Calculated properties

When the hcp Ru (10-11)[1-210] symmetrical tilt grain boundary containing Ti (solute coverage of 1.52 nm⁻²) is calculated with DFT (r2SCAN) (remark: this method missed its lab check), the minimum segregation energy over all sites, relative to the most stable bulk Ru site (negative if bound) is -0.25 eV.